Simulation summary

* cubic intermetallic Mo3Ni (Pm-3n, cubic), constrained to the Ta3Ni lattice: HSE06 (remark: doubtful: the cells may be in different spin or electronic states, so their differences needn't come from the stated change) lowest q = 0 optical phonon frequency ν_opt (minus sign if imaginary) -102.3 cm^-1